First-principles data

Within HSE06, Sr3Ir2O8 in P-6, no. 174 (temperature: 300) (remark: without scattering by spins) is found to have a lattice thermal conductivity in its best direction at 300 K by the Boltzmann equation in HSE06 of 11.47 W/(m K), a mean lattice thermal conductivity with one isotope of each element at 300 K by the Boltzmann equation in HSE06 of 5.99 W/(m K), a lattice thermal conductivity along a at 300 K by the Boltzmann equation in HSE06 of 3.04 W/(m K), a lattice thermal conductivity along b at 300 K by the Boltzmann equation in HSE06 of 3.04 W/(m K) and a lattice thermal conductivity along c at 300 K by the Boltzmann equation in HSE06 of 11.47 W/(m K).